Relaxed structures from a DFT study of interstitial H in amorphous In-Ti oxide (In:Ti = 5:1)

They can include metastable forms and reference structures, such as a clean host or a free molecule. Learned potentials proposed many of the starting structures, and made any amorphous part.

A periodic cell (HIn50O95Ti10, charge -1), relaxed in r2SCAN:
156
Lattice="12.6087 0 0 0 12.6087 0 0 0 12.6087" pbc="T T T"
In 6.193 9.091 0.044
O 10.662 0.129 0.083
In 4.672 3.681 0.102
In 11.931 2.092 0.236
O 8.478 9.611 0.166
In 2.705 0.658 0.414
O 12.606 4.217 0.421
O 6.636 7.113 0.409
O 1.069 9.813 0.372
In 12.303 11.381 0.612
O 6.68 3.71 0.673
O 11.405 6.961 0.746
In 8.705 0.193 0.916
In 3.057 9.987 0.901
O 6.511 0.384 0.985
O 0.691 0.627 1.06
O 3.95 2.029 1.317
O 1.873 6.908 1.255
O 4.497 5.583 1.421
O 11.036 9.937 1.506
O 8.635 2.163 1.561
In 8.003 6.175 1.552
In 1.604 4.693 1.711
Ti 9.27 9.68 1.778
O 9.895 5.227 2.03
O 5.629 9.833 1.976
O 3.188 11.928 2.047
In 5.284 11.934 2.229
O 11.37 2.141 2.303
In 6.639 2.435 2.36
O 8.874 7.956 2.437
O 8.691 11.427 2.462
Ti 11.359 6.545 2.713
In 9.857 3.34 2.905
O 0.48 10.975 2.925
O 1.631 2.963 3.017
O 12.604 8.036 2.968
O 3.032 9.374 2.976
O 12.529 5.277 3.083
O 6.701 5.849 3.13
Ti 4.772 5.506 3.151
O 5.032 3.659 3.276
In 2.161 7.48 3.292
In 3.566 2.12 3.434
O 5.599 0.974 3.478
In 0.216 1.24 3.461
O 2.718 5.375 3.514
Ti 11.959 9.673 3.503
Ti 5.113 9.247 3.684
O 4.511 7.446 3.837
O 7.898 3.258 3.888
O 10.043 9.783 3.911
In 2.392 11.197 3.897
O 4.734 11.08 4.189
O 2.118 0.676 4.332
O 10.571 6.831 4.333
O 6.763 8.96 4.441
In 9.592 11.814 4.41
In 8.836 8.086 4.604
O 11.559 12.504 4.556
In 1.058 4.325 4.663
In 7.148 4.968 4.939
O 8.434 0.851 5.068
O 12.38 2.619 5.14
O 10.035 3.856 5.06
O 12.431 9.517 5.262
In 5.567 0.227 5.422
O 5.142 5.308 5.365
O 2.167 7.494 5.355
O 4.236 1.903 5.562
Ti 8.761 2.629 5.609
O 8.409 6.296 5.832
O 1.863 11.154 5.997
O 0.13 5.57 6.116
In 4.144 7.109 6.073
O 4.327 9.293 6.107
O 2.153 3.455 6.229
In 10.598 5.69 6.166
In 12.258 11.395 6.308
O 6.912 11.54 6.315
In 4.212 3.788 6.445
In 2.441 0.915 6.471
In 0.531 7.822 6.542
In 6.647 9.467 6.509
O 9.995 11.329 6.519
O 7.506 3.57 6.556
O 8.596 8.761 6.599
Ti 11.783 2.148 6.759
O 9.926 1.906 6.931
O 4.1 12.093 6.882
O 0.238 0.687 7.075
Ti 3.1 10.243 7.104
O 11.175 7.718 7.213
In 8.615 0.127 7.296
O 3.429 5.62 7.395
O 5.971 7.599 7.417
O 6.742 1.176 7.705
In 1.378 4.705 7.795
O 1.983 8.903 7.804
In 8.064 6.706 7.936
In 10.06 9.531 7.864
O 12.211 3.404 8.024
O 9.889 5.422 8.133
O 12.015 10.306 8.124
In 5.767 11.927 8.264
O 2.355 1.663 8.368
O 4.943 3.392 8.411
In 7.032 3.149 8.585
O 0.801 6.633 8.565
O 6.828 10.112 8.6
O 4.103 10.317 8.75
O 6.761 5.425 9.131
O 1.453 11.626 9.07
H 8.623 12.576 9.055
In 11.187 6.859 9.208
In 5.291 8.662 9.175
In 4.389 5.329 9.254
O 9.213 7.964 9.278
O 11.139 1.164 9.369
In 0.689 0.997 9.521
O 2.499 4.199 9.603
O 3.697 7.367 9.575
Ti 1.901 7.837 9.601
O 4.801 0.151 9.84
In 3.768 2.116 9.777
In 10.768 3.275 9.759
Ti 0.225 10.285 9.789
O 9.782 10.59 9.793
O 8.588 3.135 9.897
O 12.329 8.42 10.315
In 3.128 11.447 10.308
O 1.956 9.505 10.396
In 8.118 9.648 10.433
O 11.596 5.223 10.509
O 6.654 8.117 10.6
In 10.099 12.483 10.582
O 0.151 2.579 10.864
O 2.384 0.9 10.986
O 12.205 11.448 11.014
In 1.071 4.486 11.132
O 5.316 2.327 11.202
In 6.94 6.114 11.175
O 1.671 6.702 11.202
O 4.924 5.401 11.279
O 6.498 10.749 11.352
In 6.051 0.202 11.543
O 8.204 0.748 11.513
In 8.208 2.979 12
O 10.298 3.111 11.967
O 8.613 5.333 12.158
O 3.865 11.545 12.245
In 3.509 6.598 12.428
O 4.127 8.575 12.449
O 2.683 4.376 12.541
In 10.722 5.162 12.49
In 0.408 7.922 12.485

A periodic cell (HIn50O95Ti10, charge -1), relaxed in HSE06:
156
Lattice="12.6087 0 0 0 12.6087 0 0 0 12.6087" pbc="T T T"
In 6.175 9.102 0.046
O 10.647 0.133 0.08
In 4.658 3.652 0.093
O 8.476 9.653 0.196
In 11.929 2.089 0.259
In 2.68 0.63 0.396
O 0.001 4.224 0.422
O 6.673 7.145 0.392
O 1.039 9.784 0.368
In 12.274 11.358 0.612
O 6.654 3.636 0.656
O 11.414 6.947 0.756
In 8.696 0.198 0.913
In 3.014 9.961 0.898
O 6.502 0.343 0.965
O 0.671 0.595 1.012
O 3.892 2.016 1.303
O 1.867 6.9 1.256
O 4.516 5.585 1.422
O 11.026 9.931 1.526
O 8.627 2.155 1.58
In 8.015 6.221 1.563
In 1.597 4.693 1.715
Ti 9.262 9.708 1.789
O 9.895 5.24 2.035
O 5.636 9.833 1.987
O 3.173 11.907 2.036
In 5.254 11.926 2.198
O 11.377 2.16 2.324
In 6.642 2.438 2.38
O 8.835 7.999 2.453
O 8.732 11.457 2.471
Ti 11.376 6.537 2.715
In 9.843 3.351 2.89
O 0.481 10.925 2.927
O 1.622 2.977 3.042
O 12.601 8.02 2.989
O 3.034 9.361 2.975
O 12.535 5.281 3.094
Ti 4.782 5.489 3.135
O 6.708 5.805 3.112
O 5.013 3.644 3.247
In 2.169 7.472 3.287
In 3.552 2.12 3.416
O 5.587 0.958 3.451
In 0.204 1.292 3.519
O 2.729 5.376 3.494
Ti 11.961 9.654 3.513
Ti 5.11 9.239 3.67
O 4.533 7.436 3.829
O 7.897 3.25 3.905
O 10.058 9.796 3.921
In 2.371 11.19 3.881
O 4.708 11.069 4.168
O 2.112 0.674 4.323
O 10.557 6.839 4.309
O 6.739 8.986 4.447
In 9.634 11.831 4.413
In 8.838 8.112 4.603
O 11.598 12.496 4.556
In 1.073 4.352 4.675
In 7.161 4.969 4.939
O 10.031 3.881 5.033
O 8.51 0.874 5.093
O 12.387 2.649 5.186
O 2.175 7.457 5.347
O 12.441 9.521 5.265
In 5.495 0.162 5.364
O 5.151 5.275 5.352
O 4.226 1.889 5.551
Ti 8.801 2.651 5.615
O 8.391 6.326 5.817
O 1.881 11.153 5.996
O 0.122 5.573 6.12
In 10.597 5.718 6.141
In 4.16 7.088 6.054
O 4.32 9.274 6.106
O 2.169 3.497 6.233
In 12.266 11.389 6.32
O 6.889 11.581 6.309
In 2.446 0.887 6.46
In 4.222 3.772 6.454
In 0.544 7.82 6.532
In 6.657 9.493 6.505
O 10.01 11.347 6.516
O 7.548 3.573 6.563
O 8.603 8.804 6.575
Ti 11.816 2.16 6.797
O 9.97 1.949 6.939
O 4.102 12.085 6.88
O 0.25 0.686 7.068
Ti 3.107 10.211 7.088
O 11.195 7.734 7.21
In 8.636 0.155 7.283
O 3.47 5.617 7.399
O 5.988 7.617 7.401
O 6.796 1.188 7.802
In 1.392 4.719 7.797
O 1.982 8.901 7.78
In 8.062 6.711 7.927
In 10.061 9.536 7.858
O 12.248 3.391 8.067
O 9.886 5.465 8.088
O 12.005 10.314 8.144
In 5.772 11.963 8.244
O 2.386 1.645 8.35
O 4.968 3.398 8.414
In 7.068 3.17 8.593
O 0.816 6.632 8.558
O 6.784 10.132 8.584
O 4.069 10.307 8.733
H 8.702 0.011 9.037
O 6.776 5.439 9.14
In 5.275 8.657 9.141
In 11.178 6.854 9.187
O 1.393 11.653 9.164
In 4.385 5.321 9.266
O 9.199 7.971 9.251
O 11.177 1.157 9.42
In 0.723 1.043 9.531
O 2.491 4.207 9.601
O 3.687 7.367 9.559
Ti 1.899 7.823 9.596
O 4.807 0.119 9.849
In 3.798 2.092 9.756
In 10.794 3.246 9.811
Ti 0.203 10.261 9.804
O 9.708 10.601 9.759
O 8.614 3.171 9.917
O 12.319 8.388 10.303
In 3.119 11.44 10.29
O 1.932 9.483 10.368
In 8.073 9.654 10.409
O 11.576 5.222 10.508
O 6.626 8.128 10.583
In 10.117 12.453 10.585
O 0.157 2.591 10.895
O 2.408 0.934 10.975
O 12.105 11.325 11.045
In 1.079 4.486 11.142
O 5.3 2.311 11.194
In 6.938 6.129 11.176
O 1.679 6.703 11.199
O 4.928 5.402 11.282
O 6.486 10.749 11.364
In 6.086 0.215 11.521
O 8.206 0.76 11.515
In 8.215 2.983 12.008
O 10.301 3.117 12.006
O 8.596 5.333 12.185
O 3.772 11.5 12.233
In 3.508 6.584 12.442
In 10.716 5.166 12.49
In 0.402 7.9 12.473
O 4.122 8.554 12.492
O 2.688 4.392 12.553

A periodic cell (HIn50O95Ti10, charge -1), relaxed in r2SCAN:
156
Lattice="12.6087 0 0 0 12.6087 0 0 0 12.6087" pbc="T T T"
In 4.697 3.661 0.012
O 8.549 9.647 0.035
In 2.754 0.648 0.328
In 11.975 2.102 0.29
O 1.052 9.742 0.295
O 10.71 0.159 0.411
O 0.066 4.187 0.365
O 6.695 7.161 0.385
O 6.658 3.76 0.709
In 12.347 11.311 0.747
O 6.488 0.362 0.843
O 11.377 6.943 0.811
In 3.024 9.977 0.854
O 0.738 0.607 1.005
In 8.648 0.246 1.104
O 3.973 2.046 1.233
O 1.851 6.888 1.24
O 4.496 5.548 1.407
O 8.594 2.237 1.635
In 7.995 6.119 1.582
O 11.029 9.928 1.623
In 1.663 4.674 1.672
Ti 9.254 9.651 1.712
O 5.652 9.819 1.943
O 3.276 11.937 1.99
O 9.895 5.124 2.139
In 5.367 11.931 2.184
O 11.498 2.261 2.332
In 6.632 2.546 2.446
O 8.867 7.943 2.412
O 8.624 11.299 2.442
Ti 11.333 6.542 2.766
O 0.599 10.929 2.818
O 1.677 2.971 2.95
O 3.033 9.354 2.929
O 12.563 5.311 3.046
Ti 4.772 5.503 3.143
O 12.539 8.085 3.123
In 9.872 3.163 3.151
O 6.697 5.794 3.168
In 3.555 2.073 3.328
O 4.992 3.64 3.328
In 2.103 7.482 3.278
In 0.137 1.031 3.367
O 5.623 0.968 3.462
O 2.704 5.394 3.517
Ti 5.09 9.189 3.623
Ti 11.954 9.798 3.624
O 4.462 7.409 3.764
In 2.463 11.197 3.856
O 10.067 9.729 4.042
O 7.888 3.302 4.051
O 2.048 0.632 4.194
O 4.706 11.062 4.164
O 9.365 1.237 4.297
O 10.525 6.761 4.381
O 6.686 8.768 4.398
O 11.631 12.072 4.431
In 9.488 11.749 4.499
In 1.046 4.295 4.575
In 8.805 8.049 4.579
O 0.029 2.402 5.092
In 7.128 4.947 5.058
O 2.173 7.567 5.349
O 7.491 11.221 5.272
In 5.437 0.171 5.412
O 10.334 3.678 5.382
O 5.106 5.307 5.352
O 12.547 9.612 5.376
O 4.039 1.834 5.518
Ti 8.496 2.217 5.654
O 8.404 6.287 5.867
H 7.593 12.01 5.861
In 4.152 7.085 6.039
O 4.329 9.255 6.008
O 0.118 5.54 6.08
O 2.051 11.335 6.101
O 7.424 0.914 6.165
In 1.96 1.328 6.224
O 2.151 3.532 6.223
In 10.526 5.662 6.231
In 4.251 3.734 6.404
In 0.445 7.75 6.447
In 6.622 9.549 6.379
In 12.225 11.464 6.435
Ti 11.469 2.495 6.527
O 7.406 3.554 6.649
O 8.532 8.733 6.591
O 9.989 11.484 6.715
Ti 2.948 10.003 7.001
O 12.555 0.826 7.121
O 9.789 1.864 7.053
O 11.13 7.707 7.202
O 3.442 5.604 7.384
O 5.954 7.668 7.404
O 1.843 8.807 7.746
In 1.365 4.765 7.759
In 10.016 9.553 7.759
In 7.999 6.825 7.935
O 12.065 3.457 7.962
In 5.754 12.215 8.062
In 9.167 0.225 8.186
O 2.396 1.452 8.228
O 9.794 5.553 8.228
O 11.925 10.267 8.254
O 4.978 3.344 8.364
O 6.685 10.294 8.377
O 3.9 10.449 8.512
O 0.741 6.606 8.58
In 7.084 3.155 8.679
O 7.285 0.892 8.912
O 6.74 5.487 9.135
In 5.236 8.829 9.088
In 4.449 5.369 9.203
In 11.156 6.876 9.24
In 0.574 1.14 9.292
O 9.214 8.203 9.286
O 1.107 11.736 9.384
O 10.787 1.072 9.469
O 2.481 4.152 9.528
O 3.695 7.441 9.478
O 9.341 11.15 9.53
Ti 1.883 7.798 9.597
In 3.737 2.146 9.7
O 4.724 0.157 9.751
In 10.703 3.31 9.831
Ti 0.092 10.204 9.925
O 8.594 3.32 10.027
In 3.01 11.575 10.168
O 1.889 9.497 10.279
O 12.254 8.338 10.394
In 8.079 9.745 10.372
O 6.607 8.187 10.501
O 11.573 5.238 10.564
O 0.021 2.575 10.712
O 2.369 1.099 10.936
In 10.181 12.436 11.011
O 5.422 2.387 11.064
In 1.067 4.465 11.077
O 4.931 5.435 11.239
In 6.957 6.172 11.165
O 1.694 6.692 11.175
O 11.795 11.074 11.238
In 6.269 0.32 11.267
O 6.446 10.792 11.258
O 8.353 0.793 11.647
In 8.235 3.032 12.113
O 10.326 3.091 12.053
O 3.616 11.472 12.11
O 8.625 5.356 12.203
In 3.521 6.587 12.428
O 4.13 8.559 12.431
O 2.708 4.388 12.462
In 0.375 7.85 12.5
In 10.732 5.12 12.597
In 6.18 9.121 12.589

A periodic cell (HIn50O95Ti10, charge -1), relaxed in HSE06:
156
Lattice="12.6087 0 0 0 12.6087 0 0 0 12.6087" pbc="T T T"
In 4.666 3.639 0.017
O 8.598 9.658 0.038
In 2.722 0.621 0.304
In 11.963 2.087 0.302
O 1.04 9.733 0.289
O 10.679 0.158 0.407
O 0.059 4.166 0.359
O 6.743 7.19 0.377
O 6.621 3.67 0.688
In 12.329 11.3 0.746
O 11.391 6.913 0.818
O 6.466 0.314 0.893
In 3 9.969 0.855
O 0.716 0.584 0.962
In 8.626 0.239 1.109
O 3.879 2.045 1.215
O 1.834 6.882 1.238
O 4.513 5.573 1.401
O 8.575 2.219 1.646
In 8.017 6.157 1.597
O 11.04 9.911 1.628
In 1.638 4.674 1.676
Ti 9.271 9.662 1.705
O 5.642 9.815 1.968
O 3.24 11.899 1.968
O 9.903 5.123 2.143
In 5.315 11.918 2.218
O 11.503 2.251 2.342
O 8.864 7.97 2.423
O 8.675 11.3 2.438
In 6.621 2.539 2.465
Ti 11.343 6.529 2.768
O 0.581 10.903 2.83
O 3.031 9.347 2.941
O 1.656 2.998 2.984
In 9.867 3.154 3.128
O 12.565 5.311 3.06
Ti 4.778 5.504 3.12
O 6.703 5.778 3.15
O 12.54 8.068 3.131
In 3.527 2.103 3.311
O 4.979 3.651 3.283
In 2.114 7.477 3.266
O 5.519 0.991 3.443
In 0.12 1.06 3.426
O 2.717 5.397 3.486
Ti 5.087 9.19 3.64
Ti 11.966 9.767 3.63
O 4.49 7.41 3.765
In 2.437 11.193 3.853
O 7.903 3.324 4.033
O 10.098 9.74 4.054
O 2.036 0.63 4.202
O 4.686 11.07 4.173
O 9.396 1.248 4.287
O 10.528 6.762 4.366
O 6.683 8.807 4.408
In 9.53 11.759 4.517
O 11.658 12.105 4.474
In 1.057 4.333 4.596
In 8.824 8.072 4.579
In 7.139 4.966 5.048
O 0.06 2.418 5.144
O 5.115 5.289 5.346
O 2.175 7.49 5.332
O 7.576 11.239 5.304
In 5.315 0.213 5.42
O 10.372 3.695 5.391
O 12.557 9.607 5.375
O 3.984 1.892 5.511
Ti 8.474 2.218 5.607
H 7.528 12.114 5.75
O 8.405 6.313 5.846
O 7.258 1.03 5.912
In 4.163 7.077 6.027
O 4.326 9.238 6.002
O 0.116 5.551 6.1
O 2.064 11.283 6.091
In 1.92 1.396 6.221
O 2.149 3.588 6.25
In 10.528 5.682 6.226
In 4.243 3.758 6.433
In 0.468 7.756 6.439
In 6.665 9.579 6.376
Ti 11.435 2.512 6.527
In 12.26 11.459 6.452
O 7.497 3.604 6.642
O 8.56 8.745 6.581
O 10.047 11.46 6.743
O 9.772 1.804 6.981
Ti 2.974 9.989 7.001
O 12.57 0.823 7.15
O 11.168 7.716 7.211
O 3.482 5.618 7.407
O 5.985 7.687 7.386
O 1.897 8.764 7.719
In 1.362 4.788 7.779
In 10.047 9.536 7.762
In 8.007 6.844 7.924
O 12.008 3.455 7.96
In 5.803 12.227 8.047
In 9.247 0.2 8.195
O 2.418 1.454 8.213
O 9.79 5.611 8.207
O 11.948 10.256 8.283
O 5.018 3.348 8.371
O 6.678 10.303 8.363
O 3.901 10.425 8.519
In 7.144 3.158 8.629
O 0.751 6.611 8.603
O 7.354 0.929 8.726
O 6.754 5.516 9.148
In 5.263 8.819 9.061
In 4.477 5.365 9.219
In 11.167 6.877 9.242
In 0.616 1.125 9.303
O 9.207 8.224 9.277
O 1.111 11.724 9.43
O 10.771 1.066 9.496
O 2.47 4.156 9.528
O 3.719 7.443 9.489
Ti 1.919 7.787 9.586
O 9.322 11.154 9.566
O 4.775 0.127 9.743
In 3.766 2.119 9.679
In 10.714 3.278 9.861
O 8.601 3.317 10.032
Ti 0.082 10.191 9.952
In 3.031 11.567 10.148
O 1.865 9.463 10.257
O 12.199 8.344 10.428
In 8.095 9.73 10.412
O 6.602 8.199 10.506
O 11.56 5.221 10.565
O 0.03 2.557 10.709
O 2.395 1.081 10.906
In 10.154 12.43 11.029
O 5.351 2.327 11.104
In 1.067 4.452 11.082
In 6.954 6.181 11.174
O 1.694 6.7 11.168
O 11.786 11.08 11.243
O 4.934 5.427 11.251
O 6.463 10.773 11.309
In 6.193 0.277 11.366
O 8.292 0.782 11.653
In 8.224 3.014 12.113
O 10.318 3.079 12.07
O 3.605 11.458 12.094
O 8.603 5.336 12.234
In 3.502 6.575 12.432
O 2.698 4.411 12.477
In 0.366 7.844 12.49
O 4.115 8.541 12.476
In 10.722 5.11 12.594
In 6.147 9.116 12.605

A periodic cell (In50O95Ti10), relaxed in r2SCAN:
155
Lattice="12.6087 0 0 0 12.6087 0 0 0 12.6087" pbc="T T T"
In 4.698 3.653 0.016
In 6.243 9.085 0.01
O 8.543 9.725 0.131
In 12.02 2.104 0.233
In 2.746 0.633 0.308
O 0.095 4.204 0.333
O 1.099 9.758 0.26
O 10.716 0.154 0.397
O 6.738 7.125 0.429
O 6.683 3.725 0.635
In 12.37 11.306 0.733
O 11.41 6.955 0.802
In 3.073 9.957 0.839
O 6.534 0.345 0.931
O 0.746 0.597 0.982
In 8.69 0.243 1.104
O 3.959 2.027 1.207
O 1.889 6.909 1.215
O 4.566 5.554 1.384
O 8.648 2.243 1.596
In 8.071 6.139 1.605
In 1.677 4.68 1.654
O 11.026 9.977 1.661
Ti 9.254 9.72 1.817
O 5.644 9.8 1.929
O 3.226 11.893 1.952
O 9.952 5.155 2.122
In 5.307 11.906 2.146
O 11.59 2.327 2.265
In 6.671 2.558 2.382
O 8.858 8.002 2.451
O 8.628 11.395 2.573
Ti 11.386 6.582 2.766
O 0.647 10.889 2.791
O 1.713 2.988 2.948
O 3.068 9.333 2.949
In 9.956 3.217 3.087
O 0.015 5.353 3.052
Ti 4.83 5.497 3.12
O 12.557 8.11 3.11
O 6.783 5.729 3.176
O 5.574 1.016 3.341
In 3.581 2.083 3.313
O 5.03 3.628 3.308
In 2.113 7.475 3.252
In 0.172 1.09 3.36
O 2.787 5.393 3.45
Ti 5.106 9.198 3.638
Ti 11.983 9.838 3.631
O 4.6 7.401 3.77
In 2.482 11.193 3.865
O 7.955 3.213 4.002
O 10.067 9.8 4.077
O 4.729 11.101 4.101
O 2.096 0.651 4.179
O 9.752 1.367 4.245
O 10.517 6.79 4.363
O 6.763 9.051 4.442
O 11.747 12.047 4.418
In 9.596 11.873 4.525
In 1.135 4.339 4.574
In 8.804 8.087 4.608
In 7.201 4.855 5.05
O 0.065 2.446 5.07
In 5.617 0.208 5.239
O 2.16 7.328 5.305
O 10.347 3.739 5.375
O 5.177 5.254 5.36
O 0.023 9.597 5.364
O 7.721 0.402 5.474
Ti 8.549 2.039 5.51
O 4.179 1.708 5.611
O 8.381 6.281 5.894
O 4.261 9.139 5.897
In 4.143 7.001 6.025
O 0.148 5.495 6.096
O 2.155 11.356 6.121
In 2.025 1.279 6.226
O 2.249 3.481 6.169
In 10.562 5.699 6.215
Ti 11.473 2.544 6.444
In 4.348 3.661 6.408
In 12.349 11.431 6.436
O 7.308 3.246 6.498
In 0.523 7.75 6.458
In 6.491 9.493 6.492
O 8.488 8.812 6.572
O 10.045 11.428 6.641
O 5.53 11.399 6.662
O 9.788 1.827 6.95
Ti 3.135 10.062 7.034
O 12.595 0.807 7.087
O 11.17 7.705 7.164
O 3.486 5.53 7.383
O 5.923 7.627 7.448
In 1.418 4.724 7.73
O 1.993 8.833 7.674
In 10.046 9.519 7.728
O 12.083 3.429 7.932
In 8.015 6.814 7.962
In 9.387 0.178 8.132
O 2.427 1.458 8.223
O 9.823 5.545 8.211
O 11.947 10.254 8.238
O 5.051 3.3 8.387
O 7.46 0.905 8.524
O 0.797 6.622 8.53
In 6.147 11.924 8.53
In 7.168 3.123 8.591
O 6.907 10.012 8.575
O 4.041 10.334 8.645
O 6.79 5.442 9.126
In 4.493 5.306 9.199
In 11.194 6.87 9.218
In 5.28 8.698 9.237
In 0.608 1.105 9.266
O 9.284 8.17 9.275
O 1.177 11.694 9.323
O 10.857 1.05 9.462
O 2.513 4.123 9.516
O 3.712 7.351 9.513
O 9.377 11.14 9.525
Ti 1.919 7.783 9.577
In 3.766 2.11 9.689
O 4.785 0.147 9.754
In 10.759 3.314 9.793
Ti 0.124 10.206 9.911
O 8.641 3.26 9.971
In 3.061 11.526 10.183
O 1.919 9.479 10.264
O 12.28 8.342 10.373
In 8.166 9.684 10.41
O 11.616 5.236 10.532
O 6.709 8.105 10.593
O 0.077 2.563 10.689
O 2.39 1.011 10.903
In 10.169 12.438 11.009
O 5.37 2.309 11.122
In 1.1 4.471 11.052
O 4.967 5.401 11.233
In 6.99 6.09 11.21
O 1.706 6.688 11.156
O 6.482 10.774 11.237
O 11.836 11.105 11.214
In 6.109 0.266 11.495
O 8.293 0.756 11.624
O 10.367 3.084 12
In 8.278 2.99 12.067
O 3.786 11.498 12.115
O 8.674 5.322 12.207
In 3.552 6.579 12.405
O 4.176 8.557 12.376
O 2.733 4.409 12.453
In 0.408 7.857 12.476
In 10.774 5.124 12.572
